Simulation summary

With PBEsol, we obtain for a neutral Sb-on-Co antisite defect (8-fold site) in Co5Nb4Sb5 (I-4, no. 82) (28-atom cell, μi = μi(pure element)) a defect formation energy of 6.46 eV.